Compound & Symmetry & System & Theory & Work function [eV] \\
\hline
tetragonal Zr2Ti2GeSi (101) & P4mm & Zr termination above Zr and Ti & r²SCAN & 3.36 \\
tetragonal Co2RhPt (100) & P4/mmm & CoRh termination above CoPt & r²SCAN & 4.75 \\